| compound | case | functional | remark | result |
|---|---|---|---|---|
| CuPd(110) in contact with GeO₂(110) (rutile structure) | - | r²SCAN+rVV10 with HSE06 band edges | - | n-type barrier height 1.20 eV |
| LuPd(110)/Ca₃WO₆(10-1) | - | r²SCAN+rVV10 with HSE06 band edges | this method failed a lab check: a barrier's change between two metals on one substrate | n-type barrier height 0.52 eV; p-type barrier height 4.10 eV |
| MnPd₃/ZnO(0001) interface | - | r²SCAN with HSE06 band edges | this method failed its lab check | n-type barrier height 0.54 eV; p-type barrier height 1.96 eV |
| TiC(111) contact to 4H-SiC(0001) with interstitial Cl at the interface | incorporated dose: 3.05x10^14 at/cm2 | r2SCAN | the cell has a built-in field; a lone dopant may differ; an idealized interface; this method failed its lab check on Si and Ge | electron barrier height 0.81 eV; Schottky barrier height for holes 1.79 eV |
| TiN/6H-SiC(0001) interface | - | r²SCAN with HSE06 band edges | this method failed its lab check | n-type barrier height 1.45 eV; p-type barrier height 1.46 eV |
| Ti₂AlN(0001)/LaOS(111) | - | r²SCAN+rVV10 with HSE06 band edges | this method failed a lab check: a barrier's change between two metals on one substrate | n-type barrier height 2.42 eV; p-type barrier height 0.10 eV |
| Fd-3m ZrMo2(110) on Pnma Ca2Si(011) | - | r²SCAN+rVV10 with HSE06 band edges | this method failed a lab check: a barrier's change between two metals on one substrate | n-type barrier height 0.30 eV; p-type barrier height 0.38 eV |
| PdIn on Si(001) | - | r²SCAN with HSE06 band edges | this method failed its lab check | n-type barrier height 0.66 eV; p-type barrier height 0.46 eV |